DFT results

## Ca5Ir (Pnma)
r2SCAN results
bulk modulus B0: 25 GPa

## C6H13ClN2 (Cmc21, orthorhombic)
r2SCAN+rVV10 results
first-neighbor distance r(H–N): 1.06 Å
first-neighbor distance r(C–H): 1.09 Å
first-neighbor distance r(C–N): 1.47 Å
first-neighbor distance r(H–Cl): 2.01 Å

## Cs5RbZnCoO5 (Cm, monoclinic)
r2SCAN+U+rVV10 results
mh* (⊥ ab plane): 31 mₑ
hole mass along the b-axis: 37 mₑ

## Ag14AuIn (Amm2)
r2SCAN results
EFG Vzz (In): 2.71 ×10²¹ V/m²
EFG asymmetry parameter η at the In site: 0.10
magnitude of the In quadrupole coupling constant: 50.6 MHz
In NQR frequency ν_NQR (highest line): 8.43 MHz

## GdOs3O9 (P21/m, monoclinic)
r2SCAN results
maximum spin moment within an atomic sphere: 6.87 Bohr magnetons
average spin splitting within 1 eV below the valence band maximum: 0.033 eV
average spin splitting in the lowest 1 eV of unoccupied states: 0.022 eV
ΔE (lowest non-altermagnetic order minus lowest altermagnetic order): 0.1 meV per magnetic atom

## La5SnSb4 (I4/m, tetragonal)
r2SCAN+rVV10 results
elastic stiffness constant C16: 20.3 GPa

## Ba2CeZnS5 (Cmc21, orthorhombic)
HSE06 results
calculated electronic band gap: 1.87 eV

## FeGeSe (P21/c, monoclinic)
HSE06 results
calculated electronic band gap: 1.36 eV